Crystal  Symmetry  Case  Theory  Remark  Result
the gas-phase dissociative electron attachment e⁻ + BCl(PH3) → B(PH3)⁻ + Cl  -  -  ωB97M-V//ωB97X-D3(BJ)  not checked against measurements; a ground state's spin is unsure; the neutral has a lower form  0 K thermochemical threshold energy 4.26 eV
clean (110) facet of Mo  -  (dimethylamino)trimethylsilane adsorbed, 1.12 nm² cell  rev-vdW-DF2//r2SCAN+rVV10  this method missed its lab check on desorption  molecular adsorption energy (negative if bound) -1.10 eV
amorphous SiO2 with 4.1 OH per nm²  -  C atom (in C7H11NZr; bonded to 3 H and N; one of 2 alike) of the adsorbed product of the step O-H* + O-Zr(C5H5)(NMe2)2* → (O)2Zr(C5H5)(NMe2)* + HNMe2 (earlier: ZrCp(NMe2)3 binds at O-H and loses NMe2 as HNMe2), coverage 0.69 per nm²  r2SCAN+rVV10  one small patch, and a learned potential made the glass; the surface is metastable, as it has a lower form; the product may have lower forms  d_min(C–H) 1.09 angstrom; longest C-H bond distance 1.10 angstrom; C–N bond length 1.46 angstrom; height z (z = 0 at the top heavy atom of the adsorbate-free surface) 2.2 angstrom
Al-terminated NiAl(100) with one Ni atom 1.4 Å below the surface replaced by N  -  N relaxes off the site  r2SCAN+rVV10 on rescaled rev-vdW-DF2 geometries  the same calculation in rev-vdW-DF2 missed its lab check on pure metals  ΔE_seg (this site minus the equivalent site at 4.3 Å depth) -2.68 eV
gaseous RuF(NH2)⁺  -  quartet, cation of: amidofluororuthenium  ωB97M-V//ωB97X-D3(BJ)  the doublet is spin-contaminated, so the true gap may differ much  electronic spin-state splitting E_doublet − E_quartet 0.17 eV
aluminium nitride  -  N antisite on the Al site, net spin 0 μB at charge 0 and 1 μB at charge -1, in a metastable form at charge -1  HSE06 + one-dimensional multiphonon theory  a lower electronic state was found; such values missed their lab check badly, and real capture can be far faster  direct multiphonon electron capture cross-section at 300 K, charge state 0 3.7e-14 cm²; direct multiphonon electron capture cross-section at 150 K, charge state 0 5.2e-14 cm²; direct multiphonon electron capture cross-section at 450 K, charge state 0 2.9e-14 cm²; direct multiphonon electron capture coefficient at 300 K for the defect in charge state 0 7.8e-07 cm³/s; thermal activation energy of σn near 300 K, electron capture at q = 0 -0.01 eV
splitting of Al(CH₃)₂Br* into Al(CH₃)Br* + CH₃* on the mixed aluminum/scandium-terminated Al₃Sc(111) surface  -  -  r2SCAN+rVV10//rev-vdW-DF2  the same calculation in rev-vdW-DF2 missed its lab check  activation energy (Ea) relative to the adsorbed reactant state 0.39 eV; transition-state level on the energy profile, with the gas-phase reactant as zero -1.15 eV
one Li atom on free-standing monolayer 1T-SnS2 with one S vacancy in the upper face  -  where it lands from above  r2SCAN+rVV10  this method missed its lab check  vertical displacement from the sheet midplane, upward positive 2.65 angstrom
amorphous phase of In-Ga-Zn-O with 1:1:4 cation stoichiometry  -  Ga atom (bonded to 4 O; 3.27 Å from the defect) at interstitial H (charge -1; as H on metal; nearest metals Zn at 1.7 Å, In at 2.0 Å, Zn at 2.4 Å, Zn at 3.1 Å and Ga at 3.3 Å)  r2SCAN  not checked against measurements; a learned potential made the glass; usually not the lowest form at this charge; without the cell's charged background, about 0.2 eV higher per unit of positive charge; with the core hole its sign may differ  initial-state Ga 1s core-level binding energy shift relative to the Ga average in the defect-free film 0.02 eV; initial-state Ga 1s core-level shift (CLS) from the same atom's binding energy in the pristine structure -0.11 eV
4H-SiC  P63mc  Ti on Si's site next to a vacancy of C, on the hexagonal site of C and the quasi-cubic site of Si, net spin 1 μB at charge -1 and 0 μB at charge -2  DD-r2SCAN + one-dimensional multiphonon theory with HSE06 coupling  depends on where the coupling is taken; such values missed their lab check badly, and real capture can be far faster  direct multiphonon electron capture cross-section at 300 K, charge state -1 2.6e-19 cm²
electron-induced heterolytic cleavage ZrCl(OH) → Zr(OH)⁺ + Cl⁻ in the gas phase  -  -  ωB97M-V//ωB97X-D3(BJ)  not checked against measurements; a ground state's spin is unsure  0 K thermochemical threshold energy 7.75 eV
the gas-phase dissociative electron attachment e⁻ + BuPO3H2 → CH3CHCH2CH2P(O)(OH)2⁻ (rearranged) + H  -  parent molecule: butylphosphonic acid  B2GP-PLYP-D3(BJ)//ωB97X-D3(BJ)  not checked against measurements  0 K thermochemical threshold energy 0.77 eV